Simulation summary

crystal	space group	case	expt.	method	remark	result
CoTeBr	Cm, monoclinic	neutral point defect V_{Br}, 36-atom supercell	-	GW (G0W0 from r2SCAN)	doubtful	computed width of the largest electronic gap close to EF 0.715 eV; computed gap between the highest occupied and lowest unoccupied levels 0.715 eV
PdAu₃Cu₂In₃	P-62m, hexagonal	(10-10) face, thickness t = 13.2 Å	-	r²SCAN	-	surface energy γ 1.0 J/m²
PdIn₃	Cmcm, orthorhombic	-	-	GGA-PBEsol	-	density of states within about 0.4 eV of the Fermi energy 0.334 states/eV per atom
Ti6Pt7Al16	Fm-3m	-	-	r²SCAN	-	unit-cell edge length a 12.16 Å
BaRuV₂O₈	P-3m1, trigonal	(10-10) face, thickness t = 14.3 Å	-	r2SCAN+D3(BJ)-ATM	doubtful: it includes the strain energy of another functional's geometry	surface energy γ 1.4 J/m²
LaPtBN	P4/nmm	(100) surface, 7.6 Å film	bulk LaPtBN (P4/nmm): band gap 0 eV (a metal, no gap)	GGA-PBEsol	-	computed band gap Eg 0.0 eV
NiWP₂	P6₃/mmc, hexagonal	(10-10) face, thickness t = 11.5 Å	-	GGA-PBEsol	-	E_vac − EF 5.1 eV
NbNi₂Te₂Se	P2₁/m, monoclinic	freestanding sheet, layer count 1	-	SCAN+rVV10	-	density of states within about 0.2 eV of the Fermi energy 0.400 states/eV per atom
SnGe	P21	(001) surface, 15.1 Å film, hydrogen-capped	-	LDA	-	E_vac − E_VBM 4.8 eV
Mg4YCu	Cmmm	Cd substituting for Mg (site 2 of 6), 1 in 32	-	r2SCAN+SOC	doubtful: it includes the strain energy of another functional's geometry	substitutional energy -0.3 eV
La₂Ni₄GeSb₃	P-4m2, tetragonal	point defect Si_{Sb} (4-fold site), sublattice concentration 1/12	-	HSE	doubtful: it includes the strain energy of another functional's geometry	substitutional energy -0.2 eV
U₄B₃C₅	Pmm2, orthorhombic	point defect Sc_{U} (site 1 of 4), Sc doping level: 25%	-	GGA-PBEsol	-	density of states within about 0.4 eV of the Fermi energy 0.849 states/eV per atom